When a K dopant on a Sr site (K_{Sr}) (3-fold site) in Sr7H12Cl2 (P-6, hexagonal) (site fraction 1/14) is calculated with PBEsol, the energy of substitution is 3.48 eV.
When a Ga dopant on a Ti site (Ga_{Ti}) in zirconium titanium nitride (ZrTi2N4) (Cmcm, orthorhombic) (site fraction 1/12) is calculated with optB88-vdW (remark: doubtful: it includes the strain energy of another functional's geometry), the energy of substitution is 5.04 eV.